| compound | symmetry | case | theory | theoretical maximum bandgap in the neighbourhood of the Fermi energy [eV] | theoretical occupied-unoccupied gap [eV] | experimental value |
|---|---|---|---|---|---|---|
| rock-salt PbSe | Fm-3m | Be substituting for Pb, 1 in 16 | DFT-HSE06 | 0.763 | 0.763 | undoped PbSe (Fm-3m): band gap = 0.28 eV (direct) |